Calculations on ZrRuI6 in P31m with PBEsol+DMFT yield a largest paramagnetic-state d-shell local moment at long times of 0.045 μB and a max. d-shell μ_inst of 1.239 μB.